DFT results

[optB88-vdW//rev-vdW-DF2] hydrogenation of the surface acac ligand to Hacac* by H2O*, leaving OH*, on Mo(321), Hacac: acetylacetone (enol), acac: acetylacetonate (remark: not checked against measurements): reaction energy (each species adsorbed separately) = -0.53 eV
[ωB97M-V/C-PCM//B3LYP-D4] aqueous-phase reaction SiH2(OH)-Si(SiH3)(GeH3)2 + F⁻ (Si–Si cleavage, SiGe cluster model), microsolvated by 3 extra waters, 1 mol/L etchant, associative route (remark: this method missed its lab check): Gibbs energy of the product complex relative to the separated reactants (25 °C) = -47.8 kJ/mol
[LAK on r2SCAN geometries] amorphous form of In2O3, In atom (bonded to 5 O; 3.38 Å from the defect) at interstitial H (charge -1; as H on metal; nearest metals In at 2.0 Å, In at 2.0 Å, In at 2.6 Å, In at 2.8 Å and In at 3.4 Å) (remark: such values missed their lab check, which had only other elements; a learned potential made the glass; usually not the lowest form at this charge): quadrupole coupling C_Q of ¹¹⁵In = 308 MHz
[r2SCAN+rVV10] tetragonal (P42/nmc) ZrO2 with Ga on 12.5% of the cation sites and Ta on 12.5% of the cation sites, stress-free, one quasi-random Zr24Ga4Ta4O64 cell: volume per cation site = 33.19 Å³
[r2SCAN+rVV10] one Sb atom on suspended single-layer 1H-MoSe2 with one O substituting for Se on the upper side (remark: not checked against measurements; assumes that the spin changes freely): barrier to pass through the sheet from where it lands (from above) = 4.55 eV, barrier to pass through the sheet from where it lands (from below) = 4.38 eV
[PBE0-D3(BJ)//ωB97X-D3(BJ)] electron-attachment-induced fragmentation of vapor-phase SiCl(NCO) into Si(NCO)⁻ and neutral Cl (remark: not checked against measurements): thermochemical threshold energy at 0 K = 3.04 eV
[B2GP-PLYP-D3(BJ)//ωB97X-D3(BJ)] FeH(CO)3 → Fe(CO)3 + H (gas phase) (remark: not checked against measurements; spin-contaminated): bond dissociation energy at 0 K = 2.75 eV
[r2SCAN molecular dynamics] F-modified Si(100) (13.5 F atoms/nm² added to the clean p(2×2) buckled-dimer surface), recoil ejection of F from the surface, 1.18 nm² slab at 0 K, outermost F with 1 bond to substrate Si, launched at 7.563 eV along the outward normal, single run: kinetic energy of the F along the normal (at 6.35 fs) = 6.16 eV, kinetic energy of the F along the normal (at 13.66 fs) = 4.23 eV, kinetic energy of the F along the normal (at 22.48 fs) = 2.68 eV, kinetic energy of the F along the normal (at 33.31 fs) = 1.66 eV, kinetic energy of the F along the normal (at 46.34 fs) = 1.08 eV, kinetic energy of the F along the normal (at 61.37 fs) = 0.79 eV
[B2GP-PLYP-D3(BJ)//ωB97X-D3(BJ)] loss of NH2 from SnF(NH2) to give SnF in the gas phase (remark: not checked against measurements): bond dissociation energy at 0 K = 3.34 eV
[HSE06 on r2SCAN geometries] amorphous ternary oxide containing indium and gallium in a mole ratio of 1 to 1, 108 O atoms, quenched, defect-free, sample ID 2 (remark: such values missed their lab check; a learned potential made the glass): mean size of the quadrupole coupling C_Q of ¹⁷O (over all) = 4.19 MHz, mean size of the quadrupole coupling C_Q of ¹⁷O (over the 64 bonded to 3 metals) = 5.20 MHz, mean size of the quadrupole coupling C_Q of ¹⁷O (over the 44 bonded to 4 metals) = 2.73 MHz
[r2SCAN with HSE06 band edges] cubic diamond (C), point defect As_C (remark: a further charge may be stable; this method missed its lab check): highest stable charge = 1 e, lowest stable charge = 0.00 e
[PBEsol on HSE06 geometries] m-HfO2, point defect Ti_i, charge +3, spin 1/2, about C1 symmetry, nucleus: Hf with 7 O at 1.99 to 2.34 Å and 1 Ti at 2.57 Å, 2.57 Å from the atom with the most spin: net spin on the atom (in its Voronoi cell) = 0.084 electrons
[HSE06 on r2SCAN geometries] amorphous In-Ga-Zn-O (In:Ga:Zn = 3:2:1), O atom (of a hydroxyl; neighbours In at 2.15 Å (which has 6 O), In at 2.19 Å (5 O), Zn at 2.42 Å (5 O); H at 0.985 Å; 0.98 Å from the defect) at interstitial H (charge +1; as a hydroxyl; nearest metals In at 2.4 Å, In at 2.6 Å, Ga at 2.6 Å, Ga at 2.6 Å and Zn at 2.7 Å) (remark: such values missed their lab check; a learned potential made the glass): quadrupole coupling C_Q of ¹⁷O = -4.94 MHz, field-gradient asymmetry η = 0.79
[ωB97M-V//ωB97X-D3(BJ)] splitting of Fe(CO)3(PH3)⁺ in vacuum into neutral Fe(CO)2(PH3) and the CO cation (remark: not checked against measurements; the double hybrid and the other functionals disagree; a ground state's spin is unsure): dissociation energy at 0 K = 9.08 eV
[DFT (r2SCAN)] interstitial Cu in amorphous Hf2Si2O5N2, charge state +1, averaged over cells (remark: a learned potential made the glass): Bader charge of Cu (at the start of migration) = 0.60 e, net spin moment (at the start of migration) = 0 μB, distance from Cu to its nearest atom (at the start of migration) = 1.90 Å, strain energy of the glass (at the start of migration) = 0.71 eV
[r2SCAN+rVV10] a-Al2O3 with an OH site density of 7.2 sites/nm², reaction O-H* + MoCl5 → O-MoCl4* + HCl at a full inhibitor layer of 1-octanethiol (bound by OctSH + OH* → C8H17S* + H2O; 4.5 per nm²), 1.11 nm² supercell (remark: not checked against measurements; a higher saddle may lie on the way; from a constrained structure, not a true saddle; one patch of a glass that a learned potential made; the slab has a lower form): transition-state energy (relative to the separated reactants) = 2.08 eV, activation barrier (from the adsorbed state) = 2.60 eV, shift of the transition-state energy by the inhibitor (inhibited less uninhibited surface, each at its best site) = 3.39 eV
[transition-state theory on optB88-vdW//r2SCAN+rVV10] pristine W(110), Mo(CO)6 adsorbed on a full inhibitor layer of trimethoxy(propyl)silane (bound by Si(nPr)(OMe)3 → SiC5H13O2* + CH2O* + ½ H2; 2.0 per nm²), less one molecule per cell,, in-plane cell area 1.48 nm², pressure of the gas 10 Pa (remark: not checked against measurements; the reference layer relaxed to a lower form; with estimated vibrations): log10 of the equilibrium fractional coverage by the intact molecule, ignoring reactions (250 °C) = -6.5
[HISS] an O vacancy in amorphous InGaZnO4 of low density (5.53 g/cm³), 168-atom sample no. 2 (remark: a learned potential made the glass; not checked against measurements): long-range migration barrier from the deepest site (charge +2) = 1.75 eV
[rev-vdW-DF2//r2SCAN+rVV10] MgF2 (110), reaction Mg* + F* + SiH4(g) → MgH* + SiH3F(g) at a top Mg atom (originally bonded to 5 F), 1.58 nm² surface cell (remark: not checked against measurements; a state may be metastable): reaction energy of the ligand's uptake = 1.32 eV
[HSE06 on r2SCAN+rVV10 geometries] monoclinic (P21/c) HfO2 with Sr on 3.12% of the cation sites and compensating vacancies on 1.56% of the O sites, stress-free, one quasi-random Hf31SrO63 cell (remark: not checked against measurements): theoretical band gap (counting any defect levels) = 5.41 eV
[harmonic transition-state theory on optB88-vdW//rev-vdW-DF2] step RuO(OH)* + H* → RuO* + H2O* on the Ru/Si-terminated (110) facet of RuSi in the CsCl structure (remark: the same calculation in rev-vdW-DF2 missed its lab check on barriers; the saddle is only one stage's, and another may be higher; the barrier may be too low, as DFT didn't follow the whole path; DFT didn't follow the whole path): log10 of the forward rate constant in s⁻¹ (200 °C, per site at unit coverages) = 0.5, log10 of the forward rate constant in s⁻¹ (300 °C, per site at unit coverages) = 2.8, log10 of the forward rate constant in s⁻¹ (400 °C, per site at unit coverages) = 4.5, log10 of the backward rate constant in s⁻¹ (300 °C, per site at unit coverages) = 6.6
[hybrid DFT (HSE06)] 4H-SiC (P63mc, #186), point defect Ir_i, total magnetic moment 1 μB for q = 0 and 0 μB for q = -1 (remark: such energies were too low in their lab check): vertical emission energy if radiative (electron capture at charge 0) = 0.61 eV, vertical photoionization energy (electron release from charge -1) = 1.68 eV, vertical emission energy if radiative (hole capture at charge -1) = 1.46 eV, vertical photoionization energy (hole release from charge 0) = 2.53 eV
[ωB97M-V//ωB97X-D3(BJ)] the gas-phase dissociative ionization e⁻ + Ru(O)H → RuO + H⁺ + 2 e⁻ (remark: not checked against measurements): thermochemical threshold energy at 0 K = 16.24 eV
[ωB97M-V/SMD//B3LYP-D4 with 12 explicit outer waters] aqueous half-reaction [Ce(OH)4(H2O)2] + H⁺ + e⁻ ⇌ [Ce(OH)3(H2O)3] (remark: the method's mean absolute error on like measurements is 0.19 V): standard reduction potential vs SHE = 1.49 V
[r2SCAN + spin-orbit coupling + Boltzmann transport with a constant relaxation time] orthorhombic Ca1 Cd2 (Imma, #74), r²SCAN geometry, a < b < c setting (remark: the same calculation in r2SCAN missed its lab check on Hall coefficients for a constant mean free path; a component's sign depends on the scattering that is assumed): ordinary weak-field Hall coefficient at 295 K (negative if electron-like) (field along a) = 0.197 ×10⁻¹⁰ m³/C, ordinary weak-field Hall coefficient at 295 K (negative if electron-like) (field along b) = 3.27 ×10⁻¹⁰ m³/C, ordinary weak-field Hall coefficient at 295 K (negative if electron-like) (field along c) = 0.660 ×10⁻¹⁰ m³/C, ordinary weak-field Hall coefficient at 295 K (negative if electron-like) (averaged over directions) = 1.38 ×10⁻¹⁰ m³/C
[B2GP-PLYP-D3(BJ)//ωB97X-D3(BJ)] gas-phase dissociation NbO(OMe)3 → NbO(OMe)2 + OCH3 (remark: not checked against measurements): bond dissociation energy at 0 K = 4.69 eV
[LDA on r2SCAN geometries] hexagonal Be1 O1 (P63mc, #186), glide on (0001) with slip vector 1/3[1-100], glide-set plane, compressed 3% along the slip-plane normal, with the work term of that constant normal stress included in the energy (remark: not checked against measurements): unstable stacking fault energy (relaxed only along the normal) = 2065 mJ/m², fault energy after the whole slip (relaxed only along the normal) = 86.3 mJ/m²
[r2SCAN+rVV10] ZnEt2 adsorbed on bare Ta(110), coverage 0.81 per nm², intact (remark: at best metastable, as a reacted form is lower in r2SCAN+rVV10): deformation energy of the surface = 0.36 eV, deformation energy of the adsorbate = 1.67 eV, interaction energy of the deformed adsorbate and surface = -4.06 eV, nonlocal dispersion term of the adsorption energy = -0.51 eV
[DFT-PBEsol] Re diffusion along the Σ5 (210)[001] symmetric tilt grain boundary in fcc Ir (remark: the same calculation in r2SCAN missed its lab check; not relaxed in its magnetic state): activation energy in the easiest direction minus the bulk's = -2.07 eV, activation energy in the easiest direction minus the bulk's, plus the segregation energy = -2.15 eV
[r2SCAN on r2SCAN+rVV10 geometries] silylated SiO2 (α-cristobalite, (101) face) with 2.4 –OSi(CH₃)₃ and 2.4 residual OH per nm², C atom (in a molecule with no bond to the surface; bonded to 2 H, O and C) of intact adsorbed EtOH, surface coverage 0.61 nm⁻² (remark: one of several forms of this termination): Bader charge of C (ground state) = 0.52 e, Bader charge of C (with the core hole, counting its charge) = -0.57 e, adsorbate's gain of Bader electrons with the core hole (which overstates the charge transfer) = 0.09
[DFT (r2SCAN)] near-interface oxygen vacancy in a-Al2O3/a-InGaZn4O7, layer: amorphous Al2O3, distance from interface 2: 3.0 Å, bonded atoms: 3 Al (remark: one site in one model; shallow levels aren't counted; includes a wider rearrangement of the stack; a lower structure may be missing): stable charge across the gap of amorphous InGaZn4O7 = 2 e
[HSE06 on r2SCAN+rVV10 geometries] cation-anion co-doped m-ZrO2 (P21/c), Ga on 6.25% of cation sites, F on 3.12% of anion sites, cell and ions relaxed to zero stress, single Zr30Ga2O62F2 SQS cell (remark: not checked against measurements): theoretical band gap (counting any defect levels) = 5.24 eV